Calculations on lead sesquioxide (Pb₂O₃) (No. 62) with r2SCAN shifted to the HSE06 gap yield a refractive index n along [100] at λ = 589 nm of 3.24, a refractive index for 589 nm light polarised parallel to the b-axis of 2.40 and an index of refraction along c at a wavelength of 589 nm of 2.90.
With DFT (r2SCAN), we obtain for ScZrSi₂ (No. 38) a R at λ = 450 nm of 47 %, a R at λ = 550 nm of 44 %, a R at λ = 633 nm of 46 % and a R at λ = 650 nm of 46 %.
With r2SCAN+rVV10, we obtain for Ba₃Zn₂Sb₄ (No. 12) an antimony 5p occupation number per atom of 4.5 and a DOS-weighted average of E − EF over occupied Sb 5p states of -2.34 eV.
With r2SCAN+rVV10, we obtain for RbKAsH (Cm) a ΔHf of -0.45 eV/atom.